Calculated properties

According to r2SCAN-L, N substituting for C (site 5 of 7) in Hf2Ta2V3C7 (R3m) (14.3% N) has a mean density of states in a window of roughly ±0.4 eV centred on EF of 0.390 states/eV per atom.

According to HSE03, Ni7SiAl8 (I4/mmm) (dopants on nearby sites) has a mean density of states in a window of roughly ±0.4 eV centred on EF of 0.237 states/eV per atom.

At the r²SCAN level, neutral Ga on the La site in LaCu2GaGe (I4mm) (25 atoms per supercell) shows a mean density of states in a window of roughly ±0.4 eV centred on EF of 0.365 states/eV per atom.

According to r²SCAN, AgCuAl3 (I4mm) (remark: doubtful) has a mean density of states in a window of roughly ±0.4 eV centred on EF of 0.323 states/eV per atom.